Crystal; Case; Method; Remark; Result
adsorbate-free Si0.5Ge0.5(100) with p(2×2) dimer buckling; one impact of a neutral 50 eV Ar atom, incident at 30° from the normal, on a line that passes 1.60 Å from Ge 1.5 Å below the top and 0.75 Å from Ge 2.9 Å below the top, slab at 0 K, depths below the host's highest atom, negative above it; r²SCAN molecular dynamics; one trajectory, not a mean; "kinetic energy (KE) of the substrate atoms at a simulation time of 26.8 fs 1.39 eV; kinetic energy (KE) of the substrate atoms at a simulation time of 31.3 fs 7.52 eV; kinetic energy (KE) of the substrate atoms at a simulation time of 49 fs 24.31 eV; kinetic energy (KE) of the substrate atoms at a simulation time of 72 fs 22.14 eV; kinetic energy (KE) of the substrate atoms at a simulation time of 103.2 fs 10.00 eV; kinetic energy (KE) of the substrate atoms at a simulation time of 125.8 fs 5.96 eV"
fluorine-terminated silicon (100) in the 2×1 reconstruction (one F at each end of every dimer); one impact of a neutral 50 eV Ar atom, incident at 75° from the normal, on a line that passes 0.63 Å from F 1.5 Å above the top and 1.83 Å from F 1.5 Å above the top, slab at 0 K, depths below the host's highest atom, negative above it; r²SCAN molecular dynamics; one trajectory, not a mean; "kinetic energy (KE) of the substrate atoms at a simulation time of 0.8 fs 0.00 eV; kinetic energy (KE) of the substrate atoms at a simulation time of 5 fs 0.00 eV; kinetic energy (KE) of the substrate atoms at a simulation time of 9.2 fs 0.00 eV; kinetic energy (KE) of the substrate atoms at a simulation time of 13.4 fs 0.00 eV; kinetic energy (KE) of the substrate atoms at a simulation time of 17.6 fs 0.00 eV; kinetic energy (KE) of the substrate atoms at a simulation time of 21.7 fs 0.00 eV"
uncovered amorphous Al2O3 surface; one impact of a neutral 25 eV Ar atom, incident along the normal, aimed at a point 0.1 Å from the highest Al atom, on a line that passes 0.10 Å from Al 0.5 Å below the top and 1.69 Å from O at the top, slab at 0 K, depths below the host's highest atom, negative above it; r²SCAN molecular dynamics; "one trajectory, not a mean; a learned potential made the glass"; "kinetic energy (KE) of the substrate atoms at a simulation time of 56 fs 12.61 eV; kinetic energy (KE) of the substrate atoms at a simulation time of 81.4 fs 10.92 eV; kinetic energy (KE) of the substrate atoms at a simulation time of 106.4 fs 9.50 eV; kinetic energy (KE) of the substrate atoms at a simulation time of 131.2 fs 8.86 eV; kinetic energy (KE) of the substrate atoms at a simulation time of 174.1 fs 8.95 eV"
single WSe2 sheet; one impact of a neutral 35 eV Ar atom, incident along the normal, on a line that passes 0.51 Å from Se at the top and 1.48 Å from W 1.7 Å below the top, slab at 0 K, depths below the host's highest atom, negative above it; r²SCAN molecular dynamics; one trajectory, not a mean; "kinetic energy (KE) of the substrate atoms at a simulation time of 45.1 fs 9.65 eV; kinetic energy (KE) of the substrate atoms at a simulation time of 55.9 fs 14.26 eV; kinetic energy (KE) of the substrate atoms at a simulation time of 66.1 fs 15.73 eV; kinetic energy (KE) of the substrate atoms at a simulation time of 75.8 fs 15.19 eV; kinetic energy (KE) of the substrate atoms at a simulation time of 85.5 fs 14.10 eV; kinetic energy (KE) of the substrate atoms at a simulation time of 126.8 fs 7.59 eV"
bare W(110); one impact of a neutral 25 eV H atom, incident along the normal, on a line that passes 0.87 Å from W at the top and 0.84 Å from W 2.1 Å below the top, slab at 0 K, depths below the host's highest atom, negative above it; r²SCAN molecular dynamics; "one trajectory, not a mean; leaves out the loss to the electrons, which may be larger"; "kinetic energy (KE) of the substrate atoms at a simulation time of 5.6 fs 0.09 eV; kinetic energy (KE) of the substrate atoms at a simulation time of 6.5 fs 0.09 eV; kinetic energy (KE) of the substrate atoms at a simulation time of 18.3 fs 0.50 eV; kinetic energy (KE) of the substrate atoms at a simulation time of 31.6 fs 0.98 eV; kinetic energy (KE) of the substrate atoms at a simulation time of 37.7 fs 1.00 eV; kinetic energy (KE) of the substrate atoms at a simulation time of 43.8 fs 1.15 eV"
bare (110) face of Mo; one impact of a neutral 25 eV Xe atom, incident along the normal, aimed at a point 0.1 Å from the highest Mo atom, on a line that passes 0.10 Å from Mo at the top and 1.47 Å from Mo 2.1 Å below the top, slab at 0 K, depths below the host's highest atom, negative above it; r²SCAN molecular dynamics; "the total energy wasn't well conserved; one trajectory, not a mean"; "kinetic energy (KE) of the substrate atoms at a simulation time of 84.9 fs 14.15 eV; kinetic energy (KE) of the substrate atoms at a simulation time of 128.6 fs 7.73 eV; kinetic energy (KE) of the substrate atoms at a simulation time of 211.8 fs 6.58 eV; kinetic energy (KE) of the substrate atoms at a simulation time of 294.2 fs 12.60 eV; kinetic energy (KE) of the substrate atoms at a simulation time of 358.3 fs 4.32 eV; kinetic energy (KE) of the substrate atoms at a simulation time of 407.1 fs 5.05 eV"
clean (100) surface of TiN; one impact of a neutral 25 eV F atom, incident along the normal, on a line that passes 1.08 Å from N at the top and 1.12 Å from Ti 0.2 Å below the top, slab at 0 K, depths below the host's highest atom, negative above it; r²SCAN molecular dynamics; one trajectory, not a mean; "kinetic energy (KE) of the substrate atoms at a simulation time of 0.5 fs 0.00 eV; kinetic energy (KE) of the substrate atoms at a simulation time of 4.3 fs 0.03 eV; kinetic energy (KE) of the substrate atoms at a simulation time of 8 fs 0.21 eV; kinetic energy (KE) of the substrate atoms at a simulation time of 11.9 fs 1.13 eV; kinetic energy (KE) of the substrate atoms at a simulation time of 14.8 fs 4.57 eV; kinetic energy (KE) of the substrate atoms at a simulation time of 18.8 fs 12.88 eV"
free-standing SLG; one impact of a neutral 5 eV Cl atom, incident along the normal, on a line that passes 1.10 Å from C at the top and 1.11 Å from C at the top, slab at 0 K, depths below the host's highest atom, negative above it; r²SCAN molecular dynamics; one trajectory, not a mean; kinetic energy (KE) of the substrate atoms at a simulation time of 122.1 fs 2.46 eV
bare (-111)-oriented monoclinic HfO2 surface; one impact of a neutral 50 eV Ar atom, incident at 75° from the normal, on a line that passes 1.67 Å from Hf 0.9 Å below the top and 1.94 Å from O 0.4 Å below the top, slab at 0 K, depths below the host's highest atom, negative above it; r²SCAN molecular dynamics; one trajectory, not a mean; "kinetic energy (KE) of the substrate atoms at a simulation time of 133.2 fs 1.28 eV; kinetic energy (KE) of the substrate atoms at a simulation time of 176.1 fs 1.23 eV"
rearranged a-Si3N4 slab with NH2 and NH species; one impact of a neutral 25 eV O atom, incident along the normal, on a line that passes 1.12 Å from N 4.2 Å below the top and 0.41 Å from Si 5.2 Å below the top, slab at 0 K, depths below the host's highest atom, negative above it; r²SCAN molecular dynamics; "one trajectory, not a mean; a learned potential made the glass"; "kinetic energy (KE) of the substrate atoms at a simulation time of 0.5 fs 0.00 eV; kinetic energy (KE) of the substrate atoms at a simulation time of 4.1 fs 0.00 eV; kinetic energy (KE) of the substrate atoms at a simulation time of 7.8 fs 0.00 eV; kinetic energy (KE) of the substrate atoms at a simulation time of 11.4 fs 0.01 eV; kinetic energy (KE) of the substrate atoms at a simulation time of 15 fs 0.02 eV; kinetic energy (KE) of the substrate atoms at a simulation time of 18.6 fs 0.03 eV"
bare (0001) face of Ru; one impact of a neutral 75 eV Ar atom, incident along the normal, aimed at a point 0.1 Å from the highest Ru atom, on a line that passes 0.10 Å from Ru at the top and 1.48 Å from Ru 2.0 Å below the top, slab at 0 K, depths below the host's highest atom, negative above it; r²SCAN molecular dynamics; one trajectory, not a mean; kinetic energy (KE) of the substrate atoms at a simulation time of 552.4 fs 8.76 eV
amorphous SiO2 with a free OH surface concentration of 1.4 × 10¹⁴ cm⁻²; one impact of a neutral 50 eV Ar atom, incident at 55° from the normal, on a line that passes 1.36 Å from O 3.6 Å below the top and 1.60 Å from O 4.2 Å below the top, slab at 0 K, depths below the host's highest atom, negative above it; r²SCAN molecular dynamics; "the total energy wasn't well conserved; one trajectory, not a mean; a learned potential made the glass"; "kinetic energy (KE) of the substrate atoms at a simulation time of 26 fs 0.08 eV; kinetic energy (KE) of the substrate atoms at a simulation time of 30.2 fs 0.08 eV; kinetic energy (KE) of the substrate atoms at a simulation time of 55.5 fs 0.81 eV; kinetic energy (KE) of the substrate atoms at a simulation time of 74.7 fs 12.87 eV; kinetic energy (KE) of the substrate atoms at a simulation time of 85.9 fs 26.02 eV; kinetic energy (KE) of the substrate atoms at a simulation time of 301.3 fs 11.71 eV"